Computed values

TaMo2 (space group #139)
functional: PET-OMAD-S (machine-learned potential)
ΔH_f: -0.15 eV per atom

SrSnTi2O6 (space group #123)
functional: GGA-PBE
ΔH_f: -2.68 eV per atom

InGaSeTe (space group #164)
functional: MACE-MPA-0+D3(BJ) (machine-learned potential)
ΔH_f: -0.38 eV per atom

Co2PtNi (space group #47)
functional: r²SCAN
ΔH_f: -0.08 eV per atom

Zn4HfSiO8 (space group #82)
functional: SevenNet-0 (machine-learned potential)
ΔH_f: -2.10 eV per atom

Sn3Nb3C4Ge2 (space group #156)
functional: MACE-MPA-0 (machine-learned potential)
remark: doubtful: it includes the strain energy of another functional's geometry
ΔH_f: 0.44 eV per atom

CuPt-ordered Ga2PAs (space group R3m)
functional: GGA-PBEsol
ΔH_f: -0.35 eV per atom

Hf2ZrSiO8 (space group #3)
functional: GGA-PBE
ΔH_f: -3.17 eV per atom

SrZrZn4Si4 (space group #99)
functional: r²SCAN
remark: doubtful: it includes the strain energy of another functional's geometry
ΔH_f: -0.13 eV per atom

Ge4S7Se (space group R3m)
functional: MACE-MPA-0 (machine-learned potential)
ΔH_f: -0.18 eV per atom

GaB3N2As2 (space group #38)
functional: PET-OMat-S (machine-learned potential)
ΔH_f: 0.24 eV per atom

CuSbTe2 (space group R3m)
functional: GGA-PBE
ΔH_f: 0.08 eV per atom

SnSi3O8 (space group P3m1)
functional: r²SCAN
remark: doubtful: it includes the strain energy of another functional's geometry
ΔH_f: -2.56 eV per atom

AgCrHfS4 (space group #10)
functional: PET-OMat-S (machine-learned potential)
ΔH_f: -0.94 eV per atom

GeSi5 (space group P-6m2)
functional: AM05
remark: doubtful: it includes the strain energy of another functional's geometry
ΔH_f: 0.02 eV per atom

Sb4S3Te3 (space group C2/m)
functional: PET-OMat-S+D3(BJ) (machine-learned potential)
ΔH_f: -0.19 eV per atom